Calculated properties

Q: What does rev-vdW-DF2 give for the Zn_Si defect 2.5 Å beneath the Ni/Si-terminated (111) surface of NiSi (axes chosen so that b < a < c)?
A: The vertical position of Zn above the clean surface's outermost atoms is -2.40 Å, the Zn off-centering distance is 0.11 Å, the Zn–Ni nearest-neighbour distance is 2.38 Å, the Zn–Si nearest-neighbour distance is 2.66 Å, the net Bader charge of Zn is 0.29 e and the maximum host-atom displacement Δr_max is 0.24 Å.

Task: estimate the rev-vdW-DF2 result for substitutional Zn at the Ta site 4.0 Å below the Al-terminated Al3Ta(110) surface.
Answer: vertical position of Zn above the clean surface's outermost atoms -3.27 Å, Zn off-centering distance 0.70 Å, Zn–Al nearest-neighbour distance 2.67 Å, net Bader charge of Zn -0.68 e and maximum host-atom displacement Δr_max 0.47 Å

Q: What does rev-vdW-DF2 give for the Zn_Ni defect 2.1 Å beneath the Al/Ni-terminated (110) surface of NiAl?
A: The vertical position of Zn above the clean surface's outermost atoms is -2.00 Å, the Zn off-centering distance is 0.14 Å, the Zn–Al nearest-neighbour distance is 2.56 Å, the Zn–Ni nearest-neighbour distance is 2.70 Å, the net Bader charge of Zn is -0.76 e and the maximum host-atom displacement Δr_max is 0.20 Å.